Simulation summary

Crystal  Symmetry  Theory  Calculated band gap [eV]
scandium hafnium tungsten oxide (Sc2HfWO)  P4/mmm  AM05  0.00
intermetallic In2SnBi2  C2/m  LDA  0.00